Computed values

An interstitial O atom next to a substitutional S impurity in diamond cubic Si (charge +1, spin 1/2, about C1 symmetry, nucleus: Si with 4 Si at 2.35 to 2.36 Å, 3.65 Å from the atom with the most spin) was studied in DFT-HSE06 (remark: the isotropic part lacks core polarization), where its isotropic part of the ²⁹Si hyperfine tensor equals -32.7 MHz and its anisotropic ²⁹Si hyperfine constant b (A∥ = a + 2b) equals -2.36 MHz.